Simulation summary

According to harmonic transition-state theory on rev-vdW-DF2, the reaction CHCCCHO* → CHCCCO* + H* on Ir(100) (remark: this method missed its lab check on barriers) has a log10 of the forward rate constant in s⁻¹ at 200 °C of 8.5, a log10 of the forward rate constant in s⁻¹ at 300 °C of 9.4, a log10 of the forward rate constant in s⁻¹ at 400 °C of 10.1 and a log10(k_rev/s⁻¹) at 300 °C, per site at unit coverages of 5.8. At the ωB97M-V//ωB97X-D3(BJ) level, gaseous PtHMe(cod) (name: (1,5-cyclooctadiene)hydrido(methyl)platinum) (remark: not checked against measurements) shows an ionisation energy (vertical) of 7.93 eV and an ionization energy (adiabatic) of 7.77 eV. According to ωB97X-D3(BJ), gaseous Ti(CH3O)4 has an electric dipole magnitude of 0.03 D. At the r²SCAN level, palladium incorporated on the aluminum sublattice in aluminum nitride (AlN) (charge -3, atom: N with 3 Al at 1.79 to 1.80 Å and 1 Pd at 2.19 Å, 2.2 Å from the defect) shows a net Bader charge on N in the ground state of -2.22 e and a change in N Bader charge relative to the perfect crystal of 0.18 e. At the r²SCAN level, an O atom (bonded to 2 In and 1 Ga; 3.42 Å from the defect) at interstitial H (charge -1; as a hydroxyl; nearest metals Ga at 2.4 Å, In at 2.5 Å, In at 2.7 Å, In at 2.9 Å and In at 3.0 Å) in amorphous In-Ga oxide (In:Ga = 2:1) (remark: such values missed their lab check; a learned potential made the glass; the structure isn't a minimum in HSE06; it may ionize in a larger cell; metals trap two of the electrons, and in HSE06 such forms are almost never as stable as charge +1) shows a ¹⁷O quadrupolar coupling constant C_Q of 4.80 MHz and a quadrupolar asymmetry parameter ηQ of 0.36. According to BEEF-vdW on rescaled rev-vdW-DF2 geometries, inward diffusion of N at the Cu(110) surface (1.8 N atoms/nm², from its most stable site up to 2.15 Å deep to that 2.15 to 4.3 Å deep) (remark: the same calculation in rev-vdW-DF2 missed its lab check; a host atom moved far off its site; a whole plane shifted sideways, so it may depend on the slab's size) has an overall ΔE‡ (no ZPE correction) of 1.03 eV. According to r2SCAN on HSE06 geometries, Sn on Ga's site next to a vacancy of Ga in wurtzite GaN (P63mc) (charge +1, spin 3/2, about Cs symmetry, nucleus: N with 3 Ga at 1.93 to 1.95 Å, 3.63 Å from the atom with the most spin) (remark: the ground state is unsure; in a test radical the isotropic part was over 25% off the all-electron value) has an isotropic ¹⁴N hfcc of 19.6 MHz and an axial part b of the ¹⁴N hyperfine interaction (A∥ = a_iso + 2b) of 12.4 MHz. According to rev-vdW-DF2, the reaction (CH3)3CNH2* → CH3C(CH2)(CH3)NH2* + H* on Ru(0001) precovered with 2.9 tmm per nm² (1.02 nm² cell, tmm: trimethylenemethane) (remark: this method missed its lab check on clean surfaces' barriers; it binds differently on the clean surface) has a ΔETS relative to the clean surface (gas-phase reference for both) of 1.42 eV. At the optB86b-vdW on r2SCAN geometries level, Y migration by the vacancy mechanism in RhSi (Pnma) (on Rh's site, paired with a vacancy of Rh, axes b < a < c) (remark: the same calculation in r2SCAN missed its lab check; may not be converged with the cell's size; an upper bound) shows a diffusion activation energy at constant vacancy concentration of 0.95 eV. At the r2SCAN+rVV10 level, an F atom (bonded to W, and to Ta of the surface; F-W 2.10 Å, F-surface Ta 2.13 Å; one of 4 alike) of intact adsorbed WF6 on distorted cubic TaN(100) without adsorbates (coverage 0.65 per nm²) (remark: the thin slab distorts; the surface is metastable, as it has a lower form; a lower magnetic state wasn't used; a bond of the surface opens) shows a vertical offset Δz from the highest non-H atom of the pre-adsorption surface of 1.5 angstrom. According to G0W0@ωB97X-D3(BJ)//ωB97X-D3(BJ), gaseous Te(OH)2 (name: dihydroxotellurium) (remark: not checked against measurements) has a BE of occupied level 2 (levels counted from the highest, degeneracies grouped) of 11.8 eV, a BE of occupied level 3 (levels counted from the highest, degeneracies grouped) of 11.9 eV, a BE of occupied level 4 (levels counted from the highest, degeneracies grouped) of 13.4 eV, a BE of occupied level 5 (levels counted from the highest, degeneracies grouped) of 13.7 eV, a BE of occupied level 6 (levels counted from the highest, degeneracies grouped) of 15.6 eV and a BE of occupied level 7 (levels counted from the highest, degeneracies grouped) of 17.2 eV. At the r2SCAN+rVV10 level, La+V co-substituted ZrO2 with the tetragonal P42/nmc structure (cation-site fractions: 9.38% La, 9.38% V) (stress-free, one quasi-random Zr26La3V3O64 cell) (remark: the tetragonal cell is distorted, and is tetragonal only on average) shows a unit-cell volume per cation site of 34.67 Å^3. At the HSE06 level, Pt on C's site in C (Fd-3m) (charge -1, spin 3/2, about Td symmetry, nucleus: C with 4 C at 1.49 to 1.56 Å, 2.59 Å from the atom with the most spin, mean of 12 alike) shows a ¹³C hyperfine A-tensor eigenvalue closest to zero of -0.78 MHz, a middle principal component of the carbon-13 HFC tensor (ordered by magnitude) of -1.78 MHz, a largest-magnitude principal value of the ¹³C hyperfine tensor of -2.55 MHz and a core-polarization correction to the ¹³C Fermi-contact hyperfine coupling of 0.60 MHz. According to PBEsol on r2SCAN+rVV10 geometries, a free-standing (001) film of 6 cation layers cut from polar orthorhombic (Pca21) ZrO2 (polar axis c, 1×2 cell, with 2 × (OH⁻ added on the positive face and H⁺ added on the negative face), doped with 1 Nb for Zr and 1 N for O per 53 Å² cell, dopants in the middle layers) (remark: not checked against measurements) has a Nb doping energy relative to monoclinic NbON as reactant and monoclinic ZrO2 as product of 0.534 eV per Nb. At the DD-RSH-CAM level, rhenium incorporated on the scandium sublattice in C-type scandium oxide (on the 8a site with 6 O neighbours at a mean 2.12 Å) shows a shortest Re–O bond length, q = +1 of 2.03 angstrom, a displacement of Re from the lattice site in charge state +1 of 0.00 angstrom, a shortest Re–O bond length, q = 0 of 2.11 angstrom, a displacement of Re from the lattice site in charge state 0 of 0.00 angstrom, a shortest Re–O bond length, q = -1 of 2.17 angstrom and a displacement of Re from the lattice site in charge state -1 of 0.02 angstrom. At the ωB97M-V/SMD//B3LYP-D4 level, oxalic acid cleavage of the W-O bond in WO2(OH)-OWO2OH, a cluster model of WO3, in aqueous solution (3 further explicit waters, etchant at 1 mol/L, a path on which the metal first binds the new group) (remark: this method missed its lab check; the change with temperature is unreliable; the metal has fewer neighbors than in many solids, so may react far more easily than its film; the metal may hold too few waters; ωB97M-V's barriers on metals are below measured ones; forms with a further bridge, which can be much lower, were left out) shows a Gibbs free energy of activation ΔG‡ at 80 °C for the greatest climb from the reactants or any previously reached minimum of 37.2 kJ/mol and a log10 k (Eyring, per bond, k in s⁻¹, 80 °C, 1 M etchant) of 7.4.